Calculated properties

a-Si₃N₄ with 4.3 NH₂/nm² and 4.3 NH/nm², reaction Ru(tmm)(CO)3 → Ru(tmm)(CO)2* + CO (Ru(tmm)(CO)3 = tricarbonyl(trimethylenemethane)ruthenium) at a full inhibitor layer of CF3COOH (bound by CF3COOH + NH2* → C2O2F3* + NH3; 3.4 per nm²), less one molecule per cell,, lateral cell area: 1.16 nm² | r2SCAN+rVV10 (remark: an unconfirmed saddle; one patch of a glass that a learned potential made; the slab has a lower form) | QTAIM charge of the reacting N atom at the transition state -1.60 e | QTAIM charge of the reacting Ru atom at the transition state 0.84 e | QTAIM charge of the reacting C atom at the transition state 1.11 e
clean AlN(11-20), reaction In(CH3)3(g) → In(CH3)2* + CH3* (dissociative adsorption; In(CH3)2 goes to the N atom and CH3 to the Al atom) at two bonded surface atoms (bare Al and bare N), 1.07 nm² cell | r2SCAN+rVV10 (remark: the saddle covers only part of the step) | q_B(reacting N, TS) -2.34 e | q_B(reacting Al, TS) 2.47 e | q_B(reacting In, TS) 1.34 e | q_B(reacting C, TS) -0.44 e
clean (110) facet of Mo, reaction [C6H5N]H* + InMe3 → [C6H5N]InMe2* + CH4 (InMe3 = trimethylindium) at a full inhibitor layer of aniline (bound by aniline → C6H6N* + ½ H2; 2.6 per nm²), lateral cell area: 1.54 nm² | r2SCAN+rVV10 | QTAIM charge of the reacting N atom at the transition state -1.28 e | QTAIM charge of the reacting H atom at the transition state 0.34 e | QTAIM charge of the reacting In atom at the transition state 1.33 e | QTAIM charge of the reacting C atom at the transition state -0.39 e
dehydrated surface of amorphous SiO₂ bearing strained, exposed Si centers and 1.4 free OH groups per square nanometer, reaction [C6H5N]H* + MoCl5 → [C6H5N]MoCl4* + HCl at a full inhibitor layer of aniline (bound by aniline → C6H6N* + H*; 1.4 per nm²), less one molecule per cell,, lateral cell area: 1.45 nm² | r2SCAN+rVV10 (remark: one patch of a glass that a learned potential made; the slab has a lower form) | QTAIM charge of the reacting N atom at the transition state -1.57 e | QTAIM charge of the reacting H atom at the transition state 0.41 e | QTAIM charge of the reacting Mo atom at the transition state 2.07 e | QTAIM charge of the reacting Cl atom at the transition state -0.50 e
amorphous Si2N2O with 1.7 NH2, 3.4 OH and 3.4 NH per nm², reaction N-H* + AsH3 → N-AsH2* + H2, 1.18 nm² cell | r2SCAN+rVV10 (remark: one patch of a glass that a learned potential made; the slab has a lower form) | QTAIM charge of the reacting N atom at the transition state -1.47 e | QTAIM charge of the reacting As atom at the transition state 0.98 e
clean (0001) facet of Ru, reaction [C4H9N]H* + Ru(EtCp)2 → [C4H9N]Ru(EtCp)* + EtCpH (Ru(EtCp)2 = bis(ethylcyclopentadienyl)ruthenium) at a full inhibitor layer of butylamine (bound by BuNH2 → C4H10N* + ½ H2; 2.5 per nm²), lateral cell area: 1.57 nm² | r2SCAN+rVV10 (remark: an unconfirmed saddle) | QTAIM charge of the reacting N atom at the transition state -1.06 e | QTAIM charge of the reacting H atom at the transition state 0.27 e | QTAIM charge of the reacting Ru atom at the transition state 0.81 e | QTAIM charge of the reacting C atom at the transition state -0.13 e
pristine TiN(100), reaction C5H13O2Si* + H2 → C5H14O2Si + H* at a full inhibitor layer of trimethoxy(propyl)silane (bound by Si(nPr)(OMe)3 → SiC5H13O2* + CH3O*; 1.7 per nm²), lateral cell area: 1.78 nm² | r2SCAN+rVV10 | QTAIM charge of the reacting N atom at the transition state -1.60 e | QTAIM charge of the reacting Si atom at the transition state 3.10 e
amorphous Ta₂O₅ surface bearing 4.7 OH groups per nm², reaction [C6H5N]H* + Ru(EtCp)2 → [C6H5N]Ru(EtCp)* + EtCpH (Ru(EtCp)2 = bis(ethylcyclopentadienyl)ruthenium) at a full inhibitor layer of aniline (bound by aniline + OH* → C6H6N* + H2O; 3.9 per nm²), less one molecule per cell,, lateral cell area: 1.27 nm² | r2SCAN+rVV10 (remark: one patch of a glass that a learned potential made; the slab has a lower form) | QTAIM charge of the reacting N atom at the transition state -1.33 e | QTAIM charge of the reacting H atom at the transition state 0.34 e | QTAIM charge of the reacting Ru atom at the transition state 0.70 e | QTAIM charge of the reacting C atom at the transition state -0.17 e
amorphous Al₂O₃ surface bearing 7.2 OH groups per nm², reaction [C4H12NSi]* + Mo(MeCp)(CO)2(NO) → [C4H12NSi]Mo(MeCp)(CO)(NO)* + CO (Mo(MeCp)(CO)2(NO) = dicarbonyl(methylcyclopentadienyl)(nitrosyl)molybdenum) at a full inhibitor layer of bis(dimethylamino)dimethylsilane (bound by SiMe2(NMe2)2 + H* → SiC4H12N* + C2H7N; 1.8 per nm²), less one molecule per cell,, lateral cell area: 1.11 nm² | r2SCAN+rVV10 (remark: an unconfirmed saddle; one patch of a glass that a learned potential made; the slab has a lower form) | QTAIM charge of the reacting N atom at the transition state -1.43 e | QTAIM charge of the reacting Mo atom at the transition state 1.56 e | QTAIM charge of the reacting C atom at the transition state 0.98 e
clean (110) facet of W, reaction C5H7O2* + NH3 → Hacac + NH2* at a full inhibitor layer of acetylacetone (enol) (bound by Hacac → C5H7O2* + ½ H2; 2.7 per nm²), lateral cell area: 1.48 nm² | r2SCAN+rVV10 | QTAIM charge of the reacting N atom at the transition state -1.29 e | QTAIM charge of the reacting H atom at the transition state 0.54 e
clean (111) facet of Cu, reaction aniline → NHPh* + H* (by N-H scission), lateral cell area: 0.88 nm² | r2SCAN+rVV10 | QTAIM charge of the reacting N atom at the transition state -1.12 e | QTAIM charge of the reacting H atom at the transition state -0.03 e
GaN(0001), with three Cl for every four top Ga atoms, etch step *GaCl + HCl(g) → *GaCl-Cl + H (on 1 N) (HCl splitting its H-Cl bond), N site with initial N–Ga bond lengths of 1.93, 1.94, 1.95 and 1.98 Å, cell area 1.05 nm² | r2SCAN+rVV10 (remark: the polar slab has an unscreened field; the saddle covers only a later part of the step) | Bader atomic charge of the reacting nitrogen atom in the transition-state structure -1.59 e | Bader atomic charge of the reacting gallium atom in the transition-state structure 1.67 e | Bader atomic charge of the reacting chlorine atom in the transition-state structure -0.49 e | Bader atomic charge of the reacting hydrogen atom in the transition-state structure 0.38 e
unpassivated Ir(111) surface, reaction N2H4 → NHNH2* + H* (dissociative adsorption), 1.02 nm² slab cell | r2SCAN+rVV10 | q_B(reacting N, TS) -0.66 e | q_B(reacting H, TS) 0.19 e
bare WC(0001), ending in W, etch step NF3(g) → F (on 3 W) + NF2 (on 1 W) (NF3 breaking its N-F bond), lateral cell area of 0.88 nm² | r2SCAN+rVV10 | Bader atomic charge of the reacting nitrogen atom in the transition-state structure 0.54 e | Bader atomic charge of the reacting fluorine atom in the transition-state structure -0.40 e